Computed values

crystal, case, method, d_avg(Ti–F) [Å], d_avg(Ti–OH) [Å], Ti–water bond distance (avg.) [Å], number of hydrogen bonds accepted from the solute by outer-shell water molecules, number of H-bonds accepted by the solute from the outer waters
TiF2(OH)2(H2O)2⁻ (aq), spin-1/2 octahedral complex, B3LYP-D4/C-PCM with 12 explicit outer waters, 1.929, 2.000, 2.316, 5, 8